First-principles data

compound	system	theory	remark	quadrupole coupling C_Q of ¹⁷O [MHz]	field-gradient asymmetry η
amorphous InGaZnO4 of low density (4.75 g/cm³)	O atom (bonded to 2 Ga and 1 Zn; 2.84 Å from the defect) at interstitial H (charge -1; as H on metal; nearest metals Ga at 1.6 Å, Ga at 3.3 Å, Zn at 3.5 Å, Zn at 3.5 Å and Ga at 3.6 Å)	r2SCAN meta-GGA	such values missed their lab check; a learned potential made the glass; usually not the lowest form at this charge; includes a lasting rearrangement of the glass	5.45	0.34